Task: estimate the MACE-MPA-0 (machine-learned potential) result for MnCo₃Al₂Ga₂ (space group P4mm).
Answer: V/N 12.2 Å³/atom

Task: estimate the PBEsol+DMFT result for CrRuPd₆ (space group P4/mmm).
Answer: maximum dynamically screened moment of a d shell in the paramagnetic state 4.112 Bohr magnetons and maximum equal-time d-shell moment 4.239 Bohr magnetons